Computed values

GaLaBi$_{2}$O$_{6}$ (R3) by r2SCAN → conduction-band effective mass 0.83 m_e
AgHgS (Ima2) by PBEsol+D3(BJ) → conduction-band effective mass 0.43 m_e
BiOF (bismuth oxide fluoride) (P3m1) by PBEsol+D3(BJ) → conduction-band effective mass 1.70 m_e
Zr3SiO8 (I-42m) by vdW-DF (remark: doubtful) → conduction-band effective mass 1.68 m_e
Ag$_{2}$O$_{3}$ (disilver trioxide) (Fdd2), biaxially strained by +1% in the (100) plane by r2SCAN → conduction-band effective mass 0.86 m_e
Tl$_{2}$O (thallous oxide) (R$\bar{3}$m), +0.75% strain applied along the [11$\bar{2}$0] axis by r2SCAN+D3(BJ) (remark: doubtful) → conduction-band effective mass 0.18 m_e
ZnCd$_{5}$MgTe$_{7}$ (R3m) by optPBE-vdW → conduction-band effective mass 0.08 m_e
In$_{5}$GaAlP$_{7}$ (R3m), -1.2% biaxial strain parallel to (0001) by r2SCAN → conduction-band effective mass 0.13 m_e
C$_{7}$H$_{5}$NO$_{5}$ (P$\bar{1}$) by HSE06+D3 (remark: doubtful) → conduction-band effective mass 3.06 m_e
BaPbHgO2Cl2 (Cm) by LDA → conduction-band effective mass 0.80 m_e
BiCsS$_{2}$ (R3m) by WC → conduction-band effective mass 0.22 m_e
BiSn$_{2}$LaO$_{6}$ (R$\bar{3}$), +1% strain applied along the [11$\bar{2}$0] axis by r2SCAN → conduction-band effective mass 0.83 m_e
SbGaO3 (P4mm) by vdW-DF → conduction-band effective mass 0.38 m_e
InPS$_{3}$Se (P1) by PBEsol (remark: doubtful) → conduction-band effective mass 0.30 m_e
GeI$_{2}$ (germanium diiodide) (P6$_{3}$mc) by MS2 → conduction-band effective mass 0.32 m_e
Al2B4N3As3 (Amm2), on the lattice of Ga2B4N3As3 by r2SCAN → conduction-band effective mass 0.47 m_e
HfSrSb$_{2}$O$_{8}$ (P$\bar{3}$), constrained to the SrHfP$_{2}$O$_{8}$ lattice by PBEsol → conduction-band effective mass 0.38 m_e
BiCu$_{2}$LaO$_{2}$S$_{2}$ (Cmm2) by PBEsol → conduction-band effective mass 0.58 m_e
Ba4Al6O12Te (I-43m) by r2SCAN → conduction-band effective mass 0.38 m_e
C$_{9}$H$_{5}$N (P$\bar{1}$), biaxially strained by +1.5% in the (001) plane by vdW-DF-cx → conduction-band effective mass 2.25 m_e
Ga$_{2}$InTeSe$_{2}$, two-dimensional structure, +2% in-plane uniaxial strain perpendicular to the shortest lattice vector by SCAN → conduction-band effective mass 0.17 m_e
C8H12S4 (P-1), at 1.5 GPa by rVV10 (remark: doubtful) → conduction-band effective mass 1.93 m_e
ZnHgS2 (P21/m), on the lattice of CdHgS2 by GLLB-SC → conduction-band effective mass 0.22 m_e
CuAlSiTe4 (I-4) by WC → conduction-band effective mass 0.56 m_e